cubic ordered CsI0.5Br0.5 (Fm-3m)
functional: r2SCAN
remark: without LO-TO splitting
highest optical phonon frequency at Γ: 70 cm⁻¹

tetragonal FePdPt2 (P4/mmm)
functional: EAM (force field)
remark: not the ground state; without LO-TO splitting
highest optical phonon frequency at Γ: 219 cm⁻¹

tetragonal RuNi (P4/mmm), +3% strain applied along the [100] axis
functional: LDA
remark: without LO-TO splitting
highest optical phonon frequency at Γ: 247 cm⁻¹

zinc-blende aluminum monophosphide (F-43m), -3% strain applied along the [110] axis
functional: LDA
remark: without LO-TO splitting
highest optical phonon frequency at Γ: 455 cm⁻¹
expt.: unstrained AlP (zincblende, F-43m): zone-centre TO phonon 54.5 meV, or 440 cm⁻¹